Computed values

1. Hg2SeTe (I-42m): DFT (PBEsol) relative energy vs. the P4̄m2 ordering with 33% heteroatomic pairs -1.521 meV/atom